NaLiNb₂O₆ [#146], neutral Li vacancy defect, 40-atom cell, from the pure elements; MACE-MPA-0+D3(BJ) (machine-learned potential); defect formation energy: 4.55 eV
Ca4HfZr3S12 [Pm]; MACE-MPA-0 (machine-learned potential); volume: 22.0 Å³/atom